With r²SCAN, we obtain for an ordered alloy with Sn on 1 of 8 Al sites in AlN [P63mc] (wurtzite structure, neutral Al7SnN8 cell of symmetry P3m1, in shear on (10-10) along [-12-10], other stresses relaxed) (remark: run without spin, though a magnetic state lies lower at the highest stress) an interatomic distance of the most elongated Al-N neighbor pair at 14% applied shear strain of 1.990 Å, an interatomic distance of the most elongated Al-N neighbor pair at 17.5% applied shear strain of 2.007 Å, an interatomic distance of the most elongated Al-N neighbor pair at 21% applied shear strain of 2.025 Å, an interatomic distance of the most elongated Al-N neighbor pair at 24.5% applied shear strain of 2.044 Å, an interatomic distance of the most elongated Al-N neighbor pair at 26.2% applied shear strain of 2.052 Å and an interatomic distance of the most elongated Al-N neighbor pair at 28% applied shear strain of 2.052 Å.